Simulation summary

With HSE06, we obtain for the (011) surface of Na<sub>2</sub>ZrGe<sub>2</sub>O<sub>7</sub> (P-1, no. 2) (outermost layer O, subsurface Zr, from the bulk band edges) an ionization potential (IP) of 6.9 eV.

With r2SCAN+rVV10, we obtain for the (100) surface of Sr<sub>2</sub>YGaTe<sub>5</sub> (Cmc2<sub>1</sub>, no. 36) (outermost layer a half layer of Sr<sub>2</sub>YGaTe<sub>5</sub>, subsurface Sr<sub>2</sub>YGaTe<sub>5</sub>) an outward shift δz of outer Sr atoms with respect to mid-slab of -0.24 angstrom, an outward shift δz of outer Y atoms with respect to mid-slab of -0.40 angstrom and an outward shift δz of outer Ga atoms with respect to mid-slab of -0.39 angstrom.

With r2SCAN, we obtain for the (10-10) surface of Au<sub>2</sub>Ga<sub>2</sub>Sn (P6<sub>3</sub>/mmc, no. 194) (outermost layer a half layer of Sn, subsurface AuGa) a tensile surface stress τ averaged over in-plane directions of -0.8 N/m.

Calculations on a randomly mixed alloy of Sr<sub>2.667</sub>Ca<sub>0.333</sub>SiO (Pnma, no. 62) with HSE06 yield a calculated energy band gap of 0.7 eV.